{"compound": "Lu3Ga5O12", "space_group": "Ia-3d", "method": "r²SCAN", "bulk modulus B [GPa]": 182}
{"compound": "SrO3", "space_group": "Aea2", "method": "r2SCANh", "magnetization M [μB/atom]": 0.0}